Calculated properties

According to r2SCAN+rVV10, the etch step (*Si)2(*SiCl)SiCl + HCl(g) → (*Si)2SiCl2 + *SiHCl (HCl breaking the Si-Si dimer bond; biaxially strained by -2%) on Si(100)-(2×1), with one Cl on each dimer atom (1.14 nm² cell) (remark: this method missed its lab check on barriers) has an intrinsic activation barrier (referenced to the adsorbed reactants) of 1.80 eV, a transition state energy E_TS referenced to the free reactants of 1.63 eV, a backward activation energy E_a,b of 1.47 eV and an overall energy barrier (largest rise from any state to a later one) of 1.80 eV. At the RPBE//r2SCAN+rVV10 level, the etch step (*O)2SiF(OH) + HF(g) + HF(g) → (*O)SiF2(OH) + *OH + HF(g) (HF breaking the Si-O back bond, with a second HF as the proton's relay) on amorphous SiO2 surface with an OH density of 4.1 nm⁻² (initial Si site coordination: 1 F at 1.59 Å + 3 O at 1.59/1.61/1.63 Å, A_cell = 1.45 nm²) (remark: r2SCAN+rVV10 missed its lab check on barriers; one patch of a glass that a learned potential made; one site of one small amorphous model; the reference surface relaxed to a lower form; the surface is metastable, as it has a lower form) shows a ΔE‡ relative to the adsorbed state of 1.05 eV, an apparent activation barrier relative to the separated reactants of 0.68 eV and an activation energy of the reverse reaction, measured from the adsorbed products of 0.94 eV.